Calculated properties

GGA-PBEsol predicts that CdCuGeO₄ [Pmc2₁] has an average volume per atom of 11 A^3/atom.
PBEsol+D3 gives a 2D sheet of ordered Sb₂Se₁.₅Te₁.₅ [Pm] (3 monolayers) (remark: doubtful) an ionization potential of 5.1 eV.